Calculated properties

- Ti3AlC(001)/m-HfO2(001)/Ti3AlC(001) stack, added F atom (bonded to 1 Al at 1.90 Å and 4 Ti at 2.13 to 2.17 Å; 4.1 Å into the electrode from the electrode's outer plane) at interstitial F (4.1 Å into the electrode from the electrode's outer plane) in a stack: LAK ΔSCF on r2SCAN geometries (remark: atoms' shifts narrowly missed their lab check; one small model of the interface; the stack's own moments are left out) core-level F 1s binding energy (from the Fermi level, calibrated to one measured line) 687.48 eV
- niobium diboride (P6/mmm, no. 191), gallium diffusion via vacancies, Nb-site substitutional–vacancy pair, vacancy also on the Nb site: optB86b-vdW on r2SCAN geometries (remark: not checked against measurements) solute-vacancy binding energy (positive if they attract) 0.35 eV
- niobium nitride (Fm-3m, no. 225), shear plane (111), shear direction [1-10], remaining stresses zero: RPBE (remark: in r2SCAN the structure is unstable, or nearly so, even before it's strained) true shear stress (at 11.4% shear strain) 11.8 GPa, true shear stress (at 12.2% shear strain) 10.4 GPa, true shear stress (at 14% shear strain) 11.1 GPa
- purple plague (Fm-3m, no. 225), bromine at an interstitial site (Br_i), most favorable site, Br coordination: 4 Al + 1 Au, host Au off-lattice: r2SCAN vibrational energy ħω of Br in the fixed host (lowest of three modes) 12 meV, vibrational energy ħω of Br in the fixed host (middle of three modes) 12 meV, vibrational energy ħω of Br in the fixed host (highest of three modes) 17 meV
- α-cristobalite SiO2(101) surface with 4.9 single silanol groups per nm², Si atom (in C3H9O4Si; bonded to 2 O and C, and to O of the surface) of the adsorbed product of the step O-SiHMe(OEt)* + O3 → O-SiMe(OEt)(OOOH)* (earlier: SiHMe(OEt)2 binds at O-H and loses OEt as EtOH), surface concentration Γ = 0.61 nm⁻²: r2SCAN+rVV10 (remark: the product may have lower forms) shortest bond length Si-O 1.64 Å, longest bond length Si-O 1.68 Å, bond length Si-C 1.83 Å, bond length Si-O (to the surface) 1.61 Å, height above the adsorbate-free surface's top heavy atom 1.2 Å
- wurtzite AlN (P63mc), Be on Al's site next to a vacancy of Al, in its lowest form at each charge: r2SCAN (remark: the spin is unsure; not checked against measurements) lowest principal value of the elastic dipole (positive if it expands the crystal) (charge -1, Fermi level at the valence band top) -7.2 eV, middle principal value of the elastic dipole (positive if it expands the crystal) (charge -1, Fermi level at the valence band top) 1.9 eV, highest principal value of the elastic dipole (positive if it expands the crystal) (charge -1, Fermi level at the valence band top) 5.0 eV
- a-In–Ga–Zn–O with cation ratio In:Ga:Zn = 1:4:1, O atom (bonded to 3 Ga at 1.86 to 1.88 Å), melt-quench model no. 3, without defects: HSE06 on r2SCAN geometries (remark: such values missed their lab check; a learned potential made the glass) quadrupole coupling C_Q of ¹⁷O 5.33 MHz
- first transition state in the aqueous oxidation of the Si-Si bond of SiF3-Si(SiH3)2GeH3 (a cluster model of SiGe) by H2O2, 3 further explicit waters, etchant at 1 mol/L, multistep oxidation; at this point: Si-O forms and H transfer: B3LYP-D4/C-PCM Si-Si distance (bond to the leaving group) 2.354 Å, magnitude of the imaginary frequency 514 cm-1, Si-O distance (forming bond) 1.913 Å, angle between the forming bond and the bond to the leaving group 87 degrees
- product-side complex on the gas-phase abstraction pathway from Zn(C2H5)2 + O to Zn(C2H4)(C2H5) + OH, spin multiplicity 3: PBE0-D3(BJ)//ωB97X-D3(BJ) (remark: not checked against measurements) enthalpy at 298 K relative to the separated reactants -209.8 kJ/mol
- exchange reaction GaH(CH3)2(g) + BH3(g) → GaH2(CH3)(g) + BH2CH3(g): CCSD(T)//ωB97X-D3(BJ) (remark: not checked against measurements) reaction enthalpy at 298 K -16.0 kJ/mol
- the reactant complex of the gas-phase oxidative addition Ru(C2H5)Cp(CO) + HF → RuH(C2H5)CpF(CO), singlet: PW6B95-D3(BJ)//ωB97X-D3(BJ) (remark: not checked against measurements) enthalpy at 298 K relative to the separated reactants -32.4 kJ/mol
- In/TiC(100) (single adatom, bare surface), adsorption only, no surface reaction: RPBE (remark: the same calculation in r2SCAN+rVV10 missed its lab check) binding energy against the free atom (positive if bound) 1.63 eV